{"formula": "OH-terminated α-cristobalite SiO₂(101) with 4.9 single Si-OH groups per nm²", "case": "band of the symmetric C-H stretch of CH2 bonded to C and N (mixed with the symmetric C-H stretch of CH3 bonded to C; one mode per cell) at the reacting site after the step O-H* + SiMe3(NEt2) → O-SiMe2(NEt2)* + CH4, simulation cell of 1.6 nm²", "xc": "rev-vdW-DF2", "remark": "such values missed their lab check in r2SCAN+rVV10; the product may have lower forms", "ω_harm [1/cm]": 2951}
{"formula": "4H-SiC", "sg": "P63mc", "case": "C on Si's site next to C on Si's site, 4H polytype, charge +1, C1 symmetry, local vibrational mode: the highest of 5", "xc": "PBEsol at r2SCAN's lattice", "remark": "may lie within the host's longitudinal optical band", "harmonic vibrational wavenumber [1/cm]": 1006}
{"formula": "Si(111) covered with hydrogen except at the reacting site", "case": "band of the antisymmetric deformation of SiH3 bonded to Si (2 modes per cell) at the reacting site after the step Si2H6(g) → Si2H5* + H* (at two neighbouring top atoms (bare Si and bare Si)), simulation cell of 1.2 nm²", "xc": "DFT-PBEsol", "remark": "the product may have lower forms", "intensity-weighted band centre (harmonic) [1/cm]": 890}
{"formula": "amorphous InGaZnO₄ with a surface OH density of 6.9 nm⁻²", "case": "band of the skeletal bend at Al bonded to four O (the lower in wavenumber of 2 such; 4 modes per cell) at the reacting site after the step O-AlMe(OiPr)* + H2O → O-Al(OH)(OiPr)* + CH4 (earlier: AlMe2(OiPr) monomer binds at O-H and loses Me as CH4), simulation cell of 1.2 nm²", "xc": "rev-vdW-DF2", "remark": "such values missed their lab check in r2SCAN+rVV10; one small patch, and a learned potential made the glass; the product may have lower forms", "intensity-weighted band centre (harmonic) [1/cm]": 428}
{"formula": "wurtzite gallium(III) nitride", "sg": "P6₃mc", "case": "complex formed by boron substituting for gallium and calcium substituting for gallium (B_{Ga}–Ca_{Ga}), charge 0, Cs symmetry, local vibrational mode: the highest of 9, mainly a stretch of N-B", "xc": "DFT (r2SCAN)", "harmonic vibrational wavenumber [1/cm]": 1127, "harmonic local-mode frequency with boron-10 substituted for the defect's boron-11 atom [1/cm]": 1161, "mode wavenumber in the harmonic approximation (one N 1.44 Å from the defect's B labelled as ¹⁵N rather than ¹⁴N) [1/cm]": 1113}
{"formula": "bixbyite yttrium(III) oxide", "case": "complex formed by aluminum substituting for yttrium and a vacancy on the oxygen sublattice (Al_{Y}–V_{O}), charge +2, C1 symmetry, local vibrational mode: the 3rd highest of 3", "xc": "HSE06 at r2SCAN's lattice", "remark": "its lab check passed, but had no case like this; the structure may be metastable in r2SCAN; may lie within the host's longitudinal optical band", "harmonic vibrational wavenumber [1/cm]": 639}
{"formula": "Ru(0001), with a quarter layer of O in hcp hollows (2×2)", "case": "band of the antisymmetric deformation of CH3 bonded to N (the lower in wavenumber of 2 such; one mode per cell) at the reacting site after the step Hf(NMe2)4 → Hf(NMe2)3* + NMe2*, 1.0 nm² cell", "xc": "DFT-PBEsol", "remark": "such values missed their lab check in r2SCAN+rVV10; the product may have lower forms", "ω_harm [1/cm]": 1269}
{"formula": "hydroxylated m-HfO₂(1̄11) (2.3 terminal OH and 2.3 μ-OH per nm²)", "case": "band of the symmetric C-H stretch of CH2 bonded to C and Si (one mode per cell) at the reacting site after the step O-H* + Si(nPr)Cl3 → O-Si(nPr)Cl2* + HCl, simulation cell of 1.3 nm²", "xc": "rev-vdW-DF2", "remark": "such values missed their lab check in r2SCAN+rVV10; the product may have lower forms", "ω_harm [1/cm]": 2917}
{"formula": "MgO", "sg": "Fm-3m", "case": "Ga on Mg's site next to N on O's site, charge 0, C4v symmetry, local vibrational mode: the only one, mainly a stretch of Ga-N", "xc": "RPBE at r2SCAN's lattice", "remark": "its lab check passed, but had no case like this; may lie within the host's longitudinal optical band", "harmonic vibrational wavenumber [1/cm]": 710}
{"formula": "β-phase Si₃N₄ (0001) surface with areal densities of 6.0 NH₂/nm² and 6.0 NH/nm²", "case": "band of the free N-H stretch of hydrogen-bonded NH2 bonded to Si (the higher in wavenumber of 2 such; one mode per cell) at the reacting site before the step N-H* + N-Hf(NH2)3* → (N)2Hf(NH2)2* + NH3 (earlier: HfCl4 binds at N-H and loses Cl as HCl, then NH3 replaces the grafted group's Cl with NH2, releasing HCl (three times)), simulation cell of 1.5 nm²", "xc": "rev-vdW-DF2", "remark": "such values missed their lab check in r2SCAN+rVV10", "ω_harm [1/cm]": 3438}
{"formula": "bare hexagonal La₂O₃(0001)", "case": "band of the symmetric C-H stretch of CH3 bonded to N (one mode per cell) at the reacting site after the step SiMe3(NMe2) → SiMe3* + NMe2*, simulation cell of 1.2 nm²", "xc": "rev-vdW-DF2", "remark": "such values missed their lab check in r2SCAN+rVV10; the product may have lower forms", "ω_harm [1/cm]": 2825}
{"formula": "wurtzite aluminium nitride", "case": "complex formed by scandium substituting for aluminum and interstitial nitrogen (Sc_{Al}–Nᵢ), charge 0, Cs symmetry, local vibrational mode: the only one, mainly a stretch of N-N", "xc": "DFT (r2SCAN)", "harmonic vibrational wavenumber [1/cm]": 1312, "harmonic wavenumber after ¹⁴N → ¹⁵N isotopic substitution at the defect N atom [1/cm]": 1291, "ω_harm (¹⁴N → ¹⁵N at an N 1.35 Å from the defect N) [1/cm]": 1290}
{"formula": "bare Rh(111) surface", "case": "loss peak (mostly the C-H stretch of CH3 bonded to N; the higher in wavenumber of 2 such) in the infrared difference spectrum (after less before, reacting groups only, field normal to the surface, 20 cm-1 line width) of the step NMe2* + H* → HNMe2 (earlier: HNMe2 dissociates at a bond to H), simulation cell of 1.0 nm²", "xc": "r2SCAN+rVV10", "remark": "such values missed their lab check in r2SCAN+rVV10; the product may have lower forms", "ω_harm [1/cm]": 2997}
{"formula": "hydroxyl-terminated α-Al₂O₃(0001) (15.3 μ-OH/nm²)", "case": "band of the bend of OH bonded to two Al (the 3rd highest in wavenumber of 4 such; one mode per cell) at the reacting site after the step O-H* + Si(nPr)Cl3 → O-Si(nPr)Cl2* + HCl, simulation cell of 1.4 nm²", "xc": "rev-vdW-DF2", "remark": "such values missed their lab check in r2SCAN+rVV10; the product may have lower forms", "ω_harm [1/cm]": 815}